Calculated properties

| Crystal | Case | Functional | Remark | Δ$_r$H(298 K) [eV] |
|---|---|---|---|---|
| reaction Ni(acac)2(g) + 3 H2(g) + 2 SiH4(g) → NiSi2(s) + 5 C2H4(g) + 4 H2O(g) | acac: acetylacetonate | ωB97M-V with measured sublimation enthalpies and rev-vdW-DF2's formation energy of the solid | this method missed its lab check | -1.19 |
| reaction Mo(CH2CHCH2)Cp(CO)2(g) + 9 H2O2(g) → Mo(s) + 10 CO2(g) + 14 H2(g) | - | CCSD(T) with measured sublimation enthalpies | - | -26.41 |
| the reaction Pt(CH2CHCH2)2(g) + SiH4(g) → PtSi(s) + 2 CH3CHCH2(g) + H2(g) | - | CCSD(T) with measured sublimation enthalpies and rev-vdW-DF2's formation energy of the solid | - | -3.55 |
| the reaction [RhCl(CO)2]2(g) + SiHCl3(g) + 2 H2(g) → Rh2Si(s) + 4 CO(g) + 5 HCl(g) | - | ωB97M(2) with measured sublimation enthalpies and rev-vdW-DF2's formation energy of the solid | the same calculation in ωB97M-V missed its lab check | 2.26 |
| MoSi$_2$ deposition via Mo(C$_6$H$_6$)$_2$(g) + Si$_2$H$_6$(g) → MoSi$_2$(s) + 2 C$_6$H$_6$(g) + 3 H$_2$(g) | - | ωB97M(2) with measured sublimation enthalpies and rev-vdW-DF2's formation energy of the solid | the same calculation in ωB97M-V missed its lab check | -3.27 |
| reaction 1/2 [IrCl3]2(g) + 3 HCOOH(g) → Ir(s) + 3 CO2(g) + 3/2 H2(g) + 3 HCl(g) | - | ωB97M-V with measured sublimation enthalpies | this method missed its lab check | -2.72 |
| reaction Rh(Me-amd)(CO)2(g) + 2 SiH2I2(g) → RhSi(s) + SiI4(g) + CH3CHNCH3(g) + HCN(g) + 2 CO(g) + 5/2 H2(g) | Me-amd: N,N'-dimethylacetamidinate | ωB97M-V with measured sublimation enthalpies and rev-vdW-DF2's formation energy of the solid | this method missed its lab check | -0.28 |
| reaction 2 Ru(C6H6)(chd)(g) + 3 SiH4(g) → Ru2Si3(s) + 2 C6H6(g) + 6 C2H2(g) + 8 H2(g) | chd: 1,3-cyclohexadiene | ωB97M(2) with measured sublimation enthalpies and rev-vdW-DF2's formation energy of the solid | the same calculation in ωB97M-V missed its lab check | 8.34 |
| reaction Zn(C2H5)2(g) + 1/2 [RhCl(CO)2]2(g) → Rh(s) + Zn(C2H5)Cl(g) + 1/2 C2H4(g) + 1/2 C2H6(g) + 2 CO(g) | - | ωB97M-V with measured sublimation enthalpies | this method missed its lab check | -0.49 |
| reaction Ru(acac)2(CO)2(g) + 3 O2(g) → Ru(s) + 12 CO(g) + 7 H2(g) | acac: acetylacetonate | CCSD(T) with measured sublimation enthalpies | - | -2.84 |
| reaction RhCp(CO)2(g) + 2 Al(C2H5)3(g) → RhAl(s) + AlCp(g) + 6 C2H4(g) + 2 CO(g) + 3 H2(g) | - | CCSD(T) with measured sublimation enthalpies and rev-vdW-DF2's formation energy of the solid | - | 3.88 |
| the reaction Ni(PF3)4(g) + AlH3(N(CH3)3)(g) → NiAl(s) + N(CH3)3(g) + 4 PF3(g) + 3/2 H2(g) | - | CCSD(T) with measured sublimation enthalpies and rev-vdW-DF2's formation energy of the solid | - | 0.67 |
| the reaction 3 Ir(acac)(CO)2(g) + 10 SiH3Cl(g) → Ir3Si5(s) + 3 CH3C(O)CHCCH2(g) + 5 SiCl2(g) + 3/2 CO2(g) + 9/2 CO(g) + 15 H2(g) + 3/2 H2O(g) | acac: acetylacetonate | ωB97M(2) with measured sublimation enthalpies and rev-vdW-DF2's formation energy of the solid | the same calculation in ωB97M-V missed its lab check | 9.92 |
| reaction Co(CO)3(NO)(g) + 3/2 Al(CH3)2Cl(g) → CoAl(s) + 1/2 AlCl3(g) + HCN(g) + 4 CO(g) + 2 H2(g) + CH4(g) | - | ωB97M(2) with measured sublimation enthalpies and rev-vdW-DF2's formation energy of the solid | the same calculation in ωB97M-V missed its lab check | 2.58 |
| the reaction 5/2 [Al(N(CH3)2)3]2(g) + [NiCl2]2(g) → Ni2Al3(s) + 2 Al(N(CH3)2)Cl2(g) + 13/2 HN(CH3)2(g) + 13/2 CH3NCH2(g) | - | ωB97M-V with measured sublimation enthalpies and rev-vdW-DF2's formation energy of the solid | this method missed its lab check | 7.88 |